SrCaAu2Zn (Imm2) (+1% uniaxial strain along [001]) was studied in r2SCAN, where its distance from strontium to the furthest atom in its first coordination sphere equals 3.927 Å and its mean transverse strain ε_trans equals -0.250 %.
Within r2SCAN, BaSrMgAs2 (Cmc21) is found to have a distance from strontium to the furthest atom in its first coordination sphere of 3.361 Å.
Within r2SCAN, Sr5MgO6 (C2/m, monoclinic) (biaxially strained by +1% in the (100) plane) is found to have a distance from strontium to the furthest atom in its first coordination sphere of 2.705 Å and a strain component in the direction normal to (100) of -0.659 %.
Within r2SCAN, Sr2TaNO3 (Cmcm, orthorhombic) (biaxially strained by -2.4% in the (010) plane) is found to have a distance from strontium to the furthest atom in its first coordination sphere of 2.799 Å and a strain component in the direction normal to (010) of 1.884 %.